Calculated properties

Q: What does r2SCAN give for the (001) surface of ZrNiSi (I4/mmm) (12.9 Å film)?
A: The γ_surf is 1.83 J m⁻².

Task: estimate the LDA result for a neutral Cd vacancy defect (site 2 of 5) in ZnCd5STe5 (Pmm2, #25) (24-atom supercell, referenced to the pure elements) (remark: doubtful: it includes the strain energy of another functional's geometry).
Answer: defect formation energy 2.70 eV

Q: What does HSE06 give for a neutral Cu vacancy in LaCu2Zn10 (P-1) (26-atom cell, from the pure elements) (remark: doubtful: it includes the strain energy of another functional's geometry)?
A: The defect formation energy is 1.11 eV.

Q: What does HSE06 give for WV2TiN2 (100) (Imm2, #44) (3.9 Å thick layer)?
A: The work function φ is 3.42 eV.

Task: estimate the HSE06 result for Zn substituting for Hg (4-fold site) in Cs2H2Hg3OI8 (P1) (1 in 6).
Answer: calculated max. energy gap near EF 2.836 eV and calculated E_gap (HOMO-LUMO) 2.836 eV

Q: What does r2SCAN0 give for Ta3Sr5SbO15 (P3m1, #156) (remark: doubtful: it includes the strain energy of another functional's geometry)?
A: The mixing enthalpy with respect to P-3m1 Sr5Ta4O15 and P-3m1 Sr5Sb4O15 is 0.080 meV per atom.

Task: estimate the LDA result for Al3Co2Nb (P4/mmm, #123) (remark: doubtful: it includes the strain energy of another functional's geometry).
Answer: formation energy from the elements -0.54 eV/atom

Task: estimate the r2SCAN result for InCuY4 (010) (P2_1/m, #11) (3.5 Å thick layer).
Answer: valence band maximum below the vacuum level 2.77 eV

Q: What does PBEsol+DMFT give for CuCo (10-11) (R-3m, #166) (4.3 Å thick layer)?
A: The largest long-lived d-shell local moment in the paramagnetic state is 1.021 Bohr magnetons, the max. instantaneous d moment is 1.678 Bohr magnetons and the quasi-particle mass in units of the bare band mass is 2.775.

Q: What does vdW-DF-C09 give for an Ag atom occupying an Au lattice site (4-fold site) in Al4Au3IrLa2 (C222, #21) (on 1 of 9 sublattice sites)?
A: The mean density of states in a window of roughly ±0.4 eV centred on EF is 0.585 states/eV per atom.

Q: What does HSE06 give for a Cd atom occupying an Au lattice site in Al2AuZr2 (C2/m, #12) (on 1 of 6 sublattice sites)?
A: The substitutional energy is 1.35 eV.

Q: What does r2SCAN give for neutral interstitial Si in ordered Sn0.5Ge0.0625Si0.4375 (P-4, #81) (32-atom supercell)?
A: The maximum host-atom displacement is 1.752 Å.

Q: What does WC give for the (100) surface of HgTlCl (P4/nmm) (4.4 Å film)?
A: The electron affinity (EA) is 3.06 eV.

Q: What does PBEsol give for ordered Cu4Sn0.5Ge0.5 (P422, #89)?
A: The mean density of states in a window of roughly ±0.4 eV centred on EF is 0.310 states/eV per atom and the frequency of the highest optical mode at Γ in the computed cell is 271.8 cm^-1.

Q: What does HSE12 give for a thin film exposing the (11-20) face of AgNiPt2 (around 8 angstroms thick, outermost silver swapped out for copper) (remark: doubtful)?
A: The work function φ is 4.57 eV.

Task: estimate the MACE-MPA-0 (machine-learned potential) result for As substituting for Se (site 4 of 4) in VMo2NbSe8 (P-6m2) (1 in 24) (remark: doubtful: it includes the strain energy of another functional's geometry).
Answer: substitutional energy 1.46 eV

Q: What does r2SCAN give for Al3Ti5 (Fmmm, #69)?
A: The mean density of states in a window of roughly ±0.4 eV centred on EF is 1.044 states/eV per atom.

Q: What does r2SCAN give for AuPtHf2 (100) (P2_1/m, #11) (10.2 Å thick layer)?
A: The avg. NN distance rNN is 2.775 Å, the film thickness (nucleus to nucleus) is 7.935 Å and the closest atom–atom distance is 2.765 Å.

Q: What does r2SCAN give for Sr substituting for Ca in CaMnF6 (P312) (1 in 6)?
A: The calculated max. energy gap near EF is 3.488 eV and the calculated E_gap (HOMO-LUMO) is 3.488 eV.

Q: What does r2SCAN give for AuCuIn2Te4 (Fmm2)?
A: The mean atomic volume is 31.8 Å3/atom.

Q: What does PBEsol give for NiTiZr2 (110) (P4mm, #99) (8.7 Å thick layer)?
A: The work function φ is 3.75 eV.

Q: What does PET-MAD-S 1.6 (machine-learned potential) give for a Cd atom occupying a W lattice site (6-fold site) in W5Si3 (C2/c, #15) (on 1 of 20 sublattice sites)?
A: The substitutional energy is 2.86 eV.

Q: What does PBEsol give for Sn2Zn2Cu4SeS3Te4 (Cm, #8)?
A: The formation energy from the elements is -0.27 eV/atom.

Task: estimate the r2SCAN result for W3Ta2Si10 (C2/m, #12).
Answer: closest atom–atom distance 2.605 Å

Task: estimate the PBEsol result for Al3SrSi (I4mm, #107).
Answer: mean density of states in a window of roughly ±0.4 eV centred on EF 0.414 states/eV per atom

Task: estimate the GW (G₀W₀@r2SCAN) result for AlGaSbAs (Cm, #8).
Answer: calculated band gap 1.14 eV

Task: estimate the PBEsol result for AlCu3Ti2 (010) (Cmmm, #65) (6.3 Å thick layer).
Answer: total magnetic moment per atom 0.17 μ_B/atom

Task: estimate the PBEsol result for GaCoFe (I4mm, #107).
Answer: mean density of states in a window of roughly ±0.4 eV centred on EF 0.741 states/eV per atom, spin polarisation in the vicinity of the Fermi level -40.45 % and max. atomic spin moment ms 2.254 Bohr magnetons

Q: What does HSE06 give for AuIrTi4 (110) (P4/mmm, #123) (8.6 Å thick layer)?
A: The work function φ is 4.06 eV.

Q: What does MACE-MPA-0 (machine-learned potential) give for a neutral Zr vacancy defect in ZrPdF6 (R-3, #148) (32-atom supercell, referenced to the pure elements) (remark: doubtful)?
A: The defect formation energy is 14.36 eV.

Q: What does PBEsol give for neutral Mn on the Y site in NiMnY2O6 (C2/m, #12) (40-atom supercell, referenced to the pure elements)?
A: The defect formation energy is 6.20 eV.

Task: estimate the r2SCAN result for the (100) surface of Mn2Zr2CGe2 (I4/mmm) (7.6 Å film).
Answer: work function φ 4.04 eV